DFT results

[DFT (r2SCAN)] β-tungsten monoboride, [001] axis strained uniaxially by -0.75%: largest B–ligand distance in the first coordination shell = 1.855 Å, mean ε_trans = 0.217 %